Compound	System	Theory	Minimum non-bonding S···S separation, adsorbate to surface [Å]	Largest change in C-O bond length on adsorption [Å]	Largest change in S-C bond length on adsorption [Å]
COS(ads) on freestanding ML-MoS$_{2}$	molecular adsorption, coverage 0.72 nm⁻²	r2SCAN+rVV10	3.67	0.000	0.000